Ga2InAsSb2 (space group I-4m2), (100) surface, 11.0 Å film; DFT-PBEsol; average nearest-neighbor distance: 2.809 Å; slab thickness d between the centres of the outermost atoms: 9.409 Å; shortest nearest-neighbor distance: 2.676 Å
CoNiSi4 (space group #12), (001) face, 6.4 Å film; DFT-PBEsol; average nearest-neighbor distance: 2.282 Å; slab thickness d between the centres of the outermost atoms: 5.370 Å; shortest nearest-neighbor distance: 2.247 Å
δ-tungsten mononitride, (11-20) face, 10.0 Å film; DFT-PBE; average nearest-neighbor distance: 2.152 Å; slab thickness d between the centres of the outermost atoms: 8.462 Å; shortest nearest-neighbor distance: 2.106 Å
LiNbO2 (space group P63/mmc), (11-20) surface, 7.2 Å film; DFT-PBEsol; average nearest-neighbor distance: 1.979 Å; slab thickness d between the centres of the outermost atoms: 5.710 Å; shortest nearest-neighbor distance: 1.935 Å
HfTiSi2 (space group P21/m), (110) surface, 12.0 Å film; DFT-PBE; average nearest-neighbor distance: 2.513 Å; slab thickness d between the centres of the outermost atoms: 10.82 Å; shortest nearest-neighbor distance: 2.377 Å
LiAg2Ga (space group #225), (110) face, 6.8 Å film; DFT-PBE; average nearest-neighbor distance: 2.727 Å; slab thickness d between the centres of the outermost atoms: 4.767 Å; shortest nearest-neighbor distance: 2.680 Å
MnFe3 (space group #187), (11-20) face, 4.9 Å film; DFT-PBEsol (remark: doubtful); average nearest-neighbor distance: 2.295 Å; slab thickness d between the centres of the outermost atoms: 3.462 Å; shortest nearest-neighbor distance: 2.287 Å
PdNb2S6 (space group C2/m), sheet, 1 layer; PBE+D3(BJ); average nearest-neighbor distance: 2.403 Å; thickness d from the bottommost to the topmost atom: 3.690 Å; lattice constant a: 3.236 Å; cell length b: 18.03 Å
ReCoB (space group Pnma), (100) surface, 5.6 Å film; DFT-PBEsol; average nearest-neighbor distance: 2.092 Å; slab thickness d between the centres of the outermost atoms: 4.942 Å; shortest nearest-neighbor distance: 1.964 Å
WVS4 (space group #12), 2D slab, 1 layer; PBE+D3(BJ); average nearest-neighbor distance: 2.362 Å; thickness d from the bottommost to the topmost atom: 3.058 Å; lattice constant a: 3.158 Å; cell length b: 5.481 Å
Al5P3As2, thin (100)-oriented layer, about 8 Å thick ({110} on the underlying cubic axes), with N for the outermost As; DFT-PBE; average nearest-neighbor distance: 2.202 Å; thickness d from the bottommost to the topmost atom: 6.721 Å; distance from a substituted site to the nearest host atom in the film: 1.871 Å
Sb, (10-11) film, about 11 Å thick, with As for the outermost Sb; DFT-PBE; average nearest-neighbor distance: 2.854 Å; thickness d from the bottommost to the topmost atom: 8.522 Å
GeSiO4 (space group #113), (001) face, 16.7 Å film; DFT-PBEsol; average nearest-neighbor distance: 1.804 Å; slab thickness d between the centres of the outermost atoms: 15.59 Å; shortest nearest-neighbor distance: 1.753 Å
MgCd2O3 (space group #156), (11-20) face, 5.2 Å film; DFT-PBE; average nearest-neighbor distance: 2.022 Å; slab thickness d between the centres of the outermost atoms: 3.708 Å; shortest nearest-neighbor distance: 1.890 Å
tetragonal Ba122, (101) face, 3.8 Å film; DFT-PBE (remark: doubtful); average nearest-neighbor distance: 2.464 Å; slab thickness d between the centres of the outermost atoms: 3.096 Å; shortest nearest-neighbor distance: 2.267 Å
orthorhombic LaScO3 (space group Pnma), (100) surface, 11.5 Å film; DFT-PBEsol; average nearest-neighbor distance: 2.111 Å; slab thickness d between the centres of the outermost atoms: 10.37 Å; shortest nearest-neighbor distance: 1.981 Å